near-interface oxygen vacancy in a-La2O3/a-HfO2, 4.3 Å into the amorphous HfO2 from interface 1, at a site bonded to 3 Hf; HSE06 (remark: one site in one model; a nearby site is lower; a lower state of another sort isn't counted; includes a wider rearrangement of the stack; a lower structure may be missing; this method missed its lab check; includes rebonding); vertical level above valence band of amorphous La2O3 (charge +2 to +1) 4.14 eV; relaxation energy after the vertical transition (charge +2 to +1) 1.63 eV; vertical level above valence band of amorphous La2O3 (charge +1 to +2) 1.47 eV; relaxation energy after the vertical transition (charge +1 to +2) 1.04 eV; mass-weighted displacement ΔQ between the charge states (+2/+1) 22.3 amu^½ Å
near-interface oxygen vacancy in a-La2O3/a-SiO2, 1.6 Å into the amorphous SiO2 from interface 1, at a site bonded to 2 Si; HSE06 (remark: one site in one model; a metastable level; the defect moves or rebonds away from this site; a nearby site is lower; a lower state of another sort isn't counted; not converged with the cell's size; this method missed its lab check; includes rebonding); vertical level above valence band of amorphous La2O3 (charge +1 to +2) 0.26 eV; mass-weighted displacement ΔQ between the charge states (+2/+1) 27.7 amu^½ Å